Computed values

- MgF2 (space group No. 136), rutile-type structure, uniaxial tension along [110], other stresses relaxed: r2SCAN (remark: past the first instability in r2SCAN) stiffness of the softest long-wavelength acoustic mode at a tensile strain of 10% 20.7 GPa, stiffness of the softest long-wavelength acoustic mode at a tensile strain of 12.5% 19.0 GPa
- Ru (space group No. 225), under (110)[1-10] shear, all other stress components relaxed: r2SCAN (remark: past the first instability in r2SCAN) effective elastic constant of the slowest sound wave at shear strain γ = 14% 126.6 GPa, effective elastic constant of the slowest sound wave at shear strain γ = 24.5% 42.4 GPa
- KTaO3 (space group No. 221), cubic perovskite, uniaxial tension along [111], lateral stresses relaxed: r2SCAN (remark: run without spin, though a magnetic state lies lower at the highest stress; past the first instability in r2SCAN) stiffness of the softest long-wavelength acoustic mode at a tensile strain of 42.5% -6.1 GPa
- Mo3Al (space group Pm-3n), Cr3Si-type structure, in tension along [110], other stresses relaxed: r2SCAN stiffness of the softest long-wavelength acoustic mode at a tensile strain of 17.5% 32.2 GPa
- NiSi (space group No. 62), MnP structure with b < a < c, strained uniaxially along the (010) normal, no lateral cell relaxation: r2SCAN stiffness of the softest long-wavelength acoustic mode at a tensile strain of 12% 40.4 GPa
- InAs (space group No. 216), (111)[11-2] shear superimposed on a constant hydrostatic tensile stress of 2 GPa, other stress components relaxed, stress and strain relative to the hydrostatic state: r2SCAN effective elastic constant of the slowest sound wave at shear strain γ = 35% 3.2 GPa
- NbAl3 (space group No. 139), D0₂₂, ideal tension in [101], relaxed transverse and shear stresses: r2SCAN stiffness of the softest long-wavelength acoustic mode at a tensile strain of 15% 17.4 GPa